Calculated properties

## Ti3Hf2CN4 in R3m, B incorporated on the N sublattice (site 3 of 4), 25% B
r²SCAN results
remark: doubtful: the average over energy may be far from the value at the Fermi level itself, and can even change the other way
mean density of states in a window of roughly ±0.4 eV centred on EF: 0.350 states/eV per atom

## alpha-Zr
LDA results
mean density of states in a window of roughly ±0.4 eV centred on EF: 1.103 states/eV per atom

## V3Al in Pm-3n, Pb substituting for Al, 1 in 8
r2SCAN+rVV10 results
remark: doubtful
mean density of states in a window of roughly ±0.4 eV centred on EF: 1.173 states/eV per atom
spin polarization near EF: -18.84 %

## R8 Ge in R-3, B substituting for Ge (site 2 of 2), 1 in 32
r²SCAN results
mean density of states in a window of roughly ±0.4 eV centred on EF: 0.105 states/eV per atom